{"formula": "ZrO2 (Pca2₁) doped with Si at 6.25% of the cation sublattice", "case": "(111) thin film under -1% epitaxial strain, equal biaxial, one Zr30Si2O64 SQS supercell, single-domain, Cartesian 1 along the longest lattice vector of the polar cell, 3 along +P with fluorite as the zero of polarization", "xc": "DFT (LDA)", "remark": "not checked against measurements", "piezoelectric constant e33 [C/m²]": -2.52, "piezoelectric constant e31 [C/m²]": -1.13, "piezoelectric constant e32 [C/m²]": -2.19, "piezoelectric constant e15 [C/m²]": -0.18, "piezoelectric constant e24 [C/m²]": 1.20}
{"formula": "bare (110)-oriented tungsten surface", "case": "surface W atom (bonded to 2 H and 10 W, and to C and Hf of the adsorbate; 0.1 Å above the adsorbate-free surface's top heavy atom) beside reacted HfCp2Cl2 (split into C10H9ClHf (on W), H (on W) and Cl (on W)), adsorbed at a surface density of 0.88 × 10¹⁴ per cm²", "xc": "r2SCAN ΔSCF on r2SCAN+rVV10 geometries", "remark": "its lab check passed, but had no case like this; other products may be lower", "core-level W 4f7/2 binding energy (from the Fermi level, calibrated to one measured line) [eV]": 31.42, "core-level W 4f7/2 binding-energy shift (relative to the substrate's own line) [eV]": 0.03, "initial-state part of the W 4f7/2 shift (relative to the substrate's own line) [eV]": 0.19, "final-state (screening) part of the W 4f7/2 shift (relative to the substrate's own line) [eV]": -0.16}
{"formula": "substrate-free ZrO2 film with a thickness of 5 cation layers, cut parallel to the (111) plane of the polar Pca21 crystal", "case": "polar axis [001], H2O-covered surfaces (4 H2O/46 Å² each)", "xc": "LDA on r2SCAN+rVV10 geometries", "remark": "not checked against measurements", "energy of the crystal that it was cut from relative to the bulk monoclinic (P21/c) phase [meV per cation]": 40.1}
{"formula": "shorted capacitor of polar (Pca21) Hf0.5Zr0.5O2 (001) on W(110) and under Mo(110)", "case": "8 cation planes thick, ordered alloy, bcc W and bcc Mo strained to fit the film, abrupt single-domain model, polarization counted from cubic fluorite, polarized toward the top interface", "xc": "TASK on r2SCAN+rVV10 geometries", "remark": "not checked against measurements", "out-of-plane electric field in the film (negative if it opposes the polarization) [MV/cm]": -0.7}
{"formula": "the second transition state in the aqueous cleavage of the Si-O bond of SiF3-OB(OH)3⁻ (a cluster model of borosilicate glass) by H3PO4", "case": "3 further explicit waters, etchant at 1 mol/L, associative path; at this point: H transfer", "xc": "ωB97M-V/SMD//B3LYP-D4", "Si-O Wiberg bond order (bond to the leaving group)": 0.55, "intrinsic atomic orbital charge on the central Si [e]": 2.02, "intrinsic atomic orbital charge on the leaving O [e]": -0.83}
{"formula": "a 5-layer stack of WS2 in AbA CaC AcA CaC AbA stacking", "case": "sites lettered from the bottom, anions in capitals", "xc": "r2SCAN+rVV10", "remark": "not checked against measurements", "valence band maximum relative to the vacuum above (at Γ) [eV]": -5.378, "share of the valence band maximum on layer 1 from the bottom [%]": 7, "share of the valence band maximum on layer 2 from the bottom [%]": 26, "share of the valence band maximum on layer 3 from the bottom [%]": 34, "share of the valence band maximum on layer 4 from the bottom [%]": 26, "share of the valence band maximum on layer 5 from the bottom [%]": 7}
{"formula": "hexagonal BN", "case": "magnesium–hydrogen defect pair (Mg_B–H_i), at the measured lattice, charge 0, Cs symmetry, local vibrational mode: the only one, mainly a stretch of N-H", "xc": "DFT-r2SCAN", "isotope shift of the harmonic wavenumber (D in place of the defect's H) [cm-1]": -899.8, "harmonic H/D wavenumber ratio (D in place of the defect's H)": 1.367, "isotope shift of the harmonic wavenumber (¹⁵N in place of ¹⁴N at an N 1.02 Å from the defect's H) [cm-1]": -7.4}
{"formula": "missing O atom with H added, near the boundary of amorphous Al2O3 on amorphous SiO2", "case": "within non-crystalline Al2O3, 1.2 Å from interface no. 1", "xc": "DFT-HSE06", "remark": "one site in one model; a nearby site is lower; a lower state of another sort isn't counted; includes a wider rearrangement of the stack; a lower structure may be missing; the passivant doesn't stay bonded at the defect; its depth differs with its charge; not checked against measurements", "binding energy (positive if bound) relative to a free H atom (charge +2 before and after) [eV]": 0.61}
{"formula": "AlN(0001) with NH3 on one quarter of the topmost Al atoms and NH2 on all the others", "case": "band of the antisymmetric N-H stretch of hydrogen-bonded NH3 bonded to Al (3 modes per cell), supercell cross-section 1.0 nm²", "xc": "DFT-PBEsol", "remark": "not checked against measurements; the slab has an unscreened polarization field", "infrared intensity (per cell, field normal to the surface) [km/mol]": 0.1}
{"formula": "monoclinic HfO2", "sg": "P21/c", "case": "interstitial boron atom (B_i), charge -2, spin 1/2, about C1 symmetry, nucleus: Hf with 7 O at 2.05 to 2.24 Å, 4.72 Å from the atom with the most spin", "xc": "PBEsol on HSE06 geometries", "remark": "hardly checked against measurements for such a metal; this charge is never the stable one; the orbital term is left out, and may be large; the isotropic part lacks core polarization", "isotropic ¹⁷⁷Hf hyperfine coupling a [MHz]": 20.7, "axial ¹⁷⁷Hf hyperfine coupling b (A∥ = a + 2b) [MHz]": 1.54}
{"formula": "the aqueous cleavage of the Al-O bond of Al(OH)2(H2O)-OSi(OH)3 (a cluster model of a silicate of Al) by HF2⁻", "case": "3 further explicit waters, etchant at 1 mol/L, a path on which the metal first binds the new group", "xc": "PBE0-D3(BJ)/SMD//B3LYP-D4", "remark": "this method missed its lab check; in ωB97M-V/SMD it lies below a neighboring minimum, so is no barrier from that side; includes the metal's uptake of water; the metal may hold too few waters; forms with a further bridge, which can be much lower, were left out", "Gibbs energy of the fourth transition state relative to the separated reactants (Al-O breaks, 25 °C) [kJ/mol]": -45.7}
{"formula": "gaseous MnOCl2", "case": "name: dichlorooxomanganese", "xc": "ωB97M-V//ωB97X-D3(BJ)", "remark": "spin-contaminated", "Mn 3d share of the extra electron's orbital in the relaxed anion [%]": 37, "O 2p share of the extra electron's orbital in the relaxed anion [%]": 35, "Cl 3p share of the extra electron's orbital in the relaxed anion [%]": 23, "root-mean-square radius of the extra electron's orbital in the relaxed anion [Å]": 1.8}
{"formula": "atomic F adlayer on Si-terminated hexagonal MoSi2(10-11)", "case": "cell cross-section 1.07 nm^2", "xc": "r2SCAN+rVV10//rev-vdW-DF2", "remark": "not checked against measurements", "mean formation energy per adsorbate (0.9 per nm², against F2(g)) [eV]": -4.16}
{"formula": "clean (001)-oriented C54 TiSi2 surface", "case": "surface Ti atom (bonded to H and 8 Si, and to Si of the adsorbate; 0.1 Å above the adsorbate-free surface's top heavy atom) beside intact adsorbed SiH2Cl2, adsorbed at a surface density of 0.64 × 10¹⁴ per cm²", "xc": "r2SCAN on r2SCAN+rVV10 geometries", "remark": "the thin slab distorts; the surface is metastable, as it has a lower form; at best metastable, as a reacted form is lower", "Bader charge of Ti (ground state) [e]": 1.30, "Bader charge of Ti (with the core hole, counting its charge) [e]": 0.90}
{"formula": "Al6Re", "sg": "Cmcm", "case": "aluminum vacancy defect (Vac_Al), Wyckoff position of multiplicity 8, site symmetry m..", "xc": "RPBE + dilute-defect thermodynamics with r2SCAN vibrations", "remark": "the same calculation in r2SCAN missed its lab check on diffusion in compounds", "log10 of the equilibrium concentration per lattice site at 400 °C (stoichiometric crystal)": -8.4, "log10 of the equilibrium concentration per lattice site at 400 °C (0.2 at.% excess Al)": -9.4, "log10 of the equilibrium concentration per lattice site at 400 °C (0.2 at.% excess Re)": -7.1}
{"formula": "amorphous In-Ga-Zn oxide (In:Ga:Zn = 5:1:3)", "case": "O atom (bonded to 3 In and 1 Zn at 1.96 to 2.41 Å), defect-free, quenched sample 4", "xc": "LAK on r2SCAN geometries", "remark": "such values missed their lab check; a learned potential made the glass", "quadrupole coupling C_Q of ¹⁷O [MHz]": 2.82}
{"formula": "diamond cubic Si", "sg": "Fd-3m", "case": "Se on Si's site, charge +1, 1 unpaired electron, no free-carrier scattering, 1e20 defects/cm³", "xc": "PBEsol (partly with r2SCAN force constants) + T-matrix and Boltzmann transport", "remark": "the same calculation in r2SCAN missed its lab check on dopants that give free carriers; leaves out scattering by the defect's spin or reorientation; from a small supercell, whose images affect the defect strongly", "lattice thermal conductivity at 300 K (with only the defect's mass change) [W/(m K)]": 82.9, "lattice thermal conductivity at 300 K (with only the defect's force-constant change) [W/(m K)]": 83.5}
{"formula": "dissociative attachment of a free electron to WF2(OH) (gas phase, products WF(OH)⁻ and F)", "xc": "CCSD(T)//ωB97X-D3(BJ)", "remark": "not checked against measurements; a ground state's spin is unsure", "thermochemical threshold energy at 0 K [eV]": 4.43}
{"formula": "B-Ta2O5", "sg": "C2/c", "case": "interstitial N", "xc": "r2SCAN with HSE06 band edges", "remark": "a lower state may be missing; the host's gap is unsure", "transition level above valence band (0/-1) [eV]": 2.92, "transition level below conduction band (0/-1) [eV]": 1.82, "transition level above valence band (-1/-3) [eV]": 3.58, "transition level below conduction band (-1/-3) [eV]": 1.16}
{"formula": "dissociative attachment of a free electron to BrF2 (gas phase, products BrF⁻ and F)", "xc": "B2GP-PLYP-D3(BJ)//ωB97X-D3(BJ)", "remark": "not checked against measurements", "thermochemical threshold energy at 0 K [eV]": -1.10}
{"formula": "the gas-phase dissociation WOCl4(NHMe2) → WCl4(NHMe2) + O", "xc": "ωB97M-V//ωB97X-D3(BJ)", "remark": "not checked against measurements", "bond dissociation energy at 0 K [eV]": 5.48}
{"formula": "amorphous Si3N4 with 4.3 NH2 and 4.3 NH per nm²", "case": "reaction NH2* + PhCOOH → C7H5O2* + NH3 (PhCOOH = benzoic acid), 1.16 nm² cell, gas at 10 Pa", "xc": "transition-state theory on optB88-vdW//r2SCAN+rVV10", "remark": "not checked against measurements; its edge-sharing tetrahedra may be unusually reactive; one patch of a glass that a learned potential made; the slab has a lower form", "Arrhenius activation energy of desorption of the gaseous product (250 °C) [eV]": 0.24, "log10 of the rate constant of desorption of the gaseous product in s⁻¹ (250 °C)": 12.7}
{"formula": "an isolated pair of neutral Y and Ir atoms", "case": "lowest electronic state found, spin-unrestricted", "xc": "scalar-relativistic r2SCAN", "remark": "spin-contaminated, so the true ground state's may differ", "net number of unpaired spins (0.35 Å apart)": 2, "net number of unpaired spins (0.8 Å apart)": 0.00}
{"formula": "clean c-TaN(100) with a distorted structure", "case": "surface Ta atom (bonded to 5 N, and to O of the adsorbate; 0.6 Å below the adsorbate-free surface's top heavy atom; one of 2 alike) beside reacted HCOOH (split into CHO2 (on Ta) and H (on N)), adsorbed at a surface density of 0.65 × 10¹⁴ per cm²", "xc": "RPBE ΔSCF on r2SCAN+rVV10 geometries", "remark": "its lab check passed, but had no case like this; the thin slab distorts; the surface is metastable, as it has a lower form; the slab is probably too thin, so it may be 0.4 eV off; other products may be lower", "core-level Ta 4f7/2 binding-energy shift (relative to the substrate's own line) [eV]": 0.00}
{"formula": "Mo(110), with half a layer of O in threefold hollows (2×1)", "case": "Al atom (bonded to 3 C, and to O of the surface) of intact adsorbed AlEt3, coverage 0.89 per nm²", "xc": "r2SCAN+rVV10", "remark": "at best metastable, as a reacted form is lower", "shortest bond length Al-C [Å]": 1.97, "longest bond length Al-C [Å]": 2.06, "bond length Al-O (to the surface) [Å]": 1.86, "height above the adsorbate-free surface's top heavy atom [Å]": 1.5}
{"formula": "HfSi", "sg": "Pnma", "case": "(011) face, outer planes as cut: Hf2/Hf2/Si2/Si2 at depths of 0.0/0.8/1.6/2.2 Å, axes: 6.9 × 3.8 × 5.2 Å", "xc": "r2SCAN+rVV10//rev-vdW-DF2", "remark": "not checked against measurements", "surface energy (at mid-range chemical potentials) [J/m²]": 3.2}
{"formula": "gas-phase dissociative ionization e⁻ + InMe2(nPr) → InMe2 + nPr⁺ (rearranged) + 2 e⁻", "xc": "r2SCAN-D4//ωB97X-D3(BJ)", "remark": "not checked against measurements", "thermochemical threshold energy at 0 K [eV]": 9.47}
{"formula": "InGaZnO4 (amorphous, quench rate = 3 K/ps)", "case": "O atom (bonded to 2 Ga and 1 Zn; 2.99 Å from the defect) at interstitial H (charge -1; as a hydroxyl; nearest metals Ga at 2.4 Å, Zn at 2.5 Å, Ga at 2.5 Å, Zn at 2.7 Å and Zn at 2.8 Å)", "xc": "HSE06 on r2SCAN geometries", "remark": "such values missed their lab check; a learned potential made the glass; it may ionize in a larger cell; metals trap two of the electrons, and in HSE06 such forms are almost never as stable as charge +1; includes a lasting rearrangement of the glass", "quadrupole coupling C_Q of ¹⁷O [MHz]": 5.59}
{"formula": "pyrrole adsorbed on bare α-Al2O3(0001)", "case": "coverage 0.73 per nm², intact", "xc": "r2SCAN+rVV10", "net Bader charge on the adsorbate [e]": 0.04, "vacuum level shift on adsorption [eV]": -0.20}
{"formula": "one tungsten atom incorporated on the aluminum sublattice in the outermost plane of the aluminum-terminated (110) face of Al3Ti", "xc": "rev-vdW-DF2", "remark": "this method missed its lab check on pure metals", "substitution energy (W taken from solid W, Al returned to solid Al) [eV]": 2.53, "segregation energy (from the like site 5.4 Å deep, negative if this site is favored) [eV]": 1.01}
{"formula": "gas-phase dissociation ZnH(vinyl) → ZnH + C2H3", "xc": "CCSD(T)//ωB97X-D3(BJ)", "remark": "not checked against measurements", "bond dissociation energy at 0 K [eV]": 3.59}
{"formula": "rutile TiO2 supercell (8 formula units) containing 2 interstitial Li plus 2 Ga substituting for Ti", "case": "stress-free C2 phase, most stable arrangement tested, ideal rutile frame with a ≤ b, single-domain state at fixed strain and 0 K", "xc": "r2SCAN+rVV10 with PBEsol's Born charges and ε∞", "remark": "this method missed its lab check; functionals give different forms of the rutile cell; undoped rutile TiO2 comes out much too soft", "mean static permittivity": 33.9, "static permittivity along a": 26.2, "static permittivity along b": 24.3, "static permittivity along c": 51.2}